Calculated properties

Compound; Symmetry; Theory; RPA cohesive energy [eV per atom]
tin sesquisulfide; R-3m; the RPA on formation and cohesion (on r²SCAN's orbitals); 3.38